We ran r²SCAN on an O atom (bonded to 2 In and 1 Ga; 3.17 Å from the defect) at an O vacancy (charge 0; the missing O was bonded to 1 In, 1 Ga and 2 Zn; nearest metals Zn at 1.8 Å, Ga at 2.1 Å, In at 2.5 Å, Zn at 2.6 Å and Zn at 2.9 Å) in amorphous 1:1:2 indium-gallium-zinc oxide (remark: not checked against measurements; a learned potential made the glass; with the core hole its sign may differ) and found that its initial-state chemical shift of the O 1s binding energy from its mean in the defect-free film is -0.77 eV and its initial-state ΔBE(O 1s) vs. the same atom without the defect is 0.30 eV.
We ran harmonic transition-state theory on rev-vdW-DF2 on the reaction MoO2Br2* → MoOBr2* + O* on Mo(110) precovered with 10.7 Si per nm² (1.12 nm² cell) (remark: this method missed its lab check on clean surfaces' barriers; an adsorbed state may be short-lived; the barrier may be far too high, as the path may not begin at the reactant's lowest pose; only an estimate, as no saddle converged; may be too fast, as any rise to the separated fragments isn't counted) and found that its lg(k_fwd/s⁻¹) at 200 °C is 3.0, its lg(k_fwd/s⁻¹) at 300 °C is 4.7 and its lg(k_fwd/s⁻¹) at 400 °C is 5.8.
When HNMe2 adsorbed on fluorinated monoclinic HfO2(-111), with 18.3 F per nm² (coverage 0.76 per nm², intact) is calculated with r²SCAN+rVV10 (remark: the surface is metastable, as it has a lower form; a bond of the surface opens), the shortest adsorbate–surface N–Hf distance is 2.47 Å, the largest adsorption-induced change in C-N bond length is 0.036 Å and the largest adsorption-induced change in C-H bond length is -0.010 Å.
When TiCl4 on the (0001) surface of θ-TaN with a full NH layer in the positions of the next N (molecular adsorption, coverage 1.12 nm⁻²) is calculated with r²SCAN+rVV10 (remark: an idealized termination), the net charge of the adsorbed species by Bader partitioning is -0.48 e, the ΔWF on adsorption is 2.02 eV and the adsorbate magnetic moment, Hirshfeld spin analysis, magnitude is 0.53 μ_B.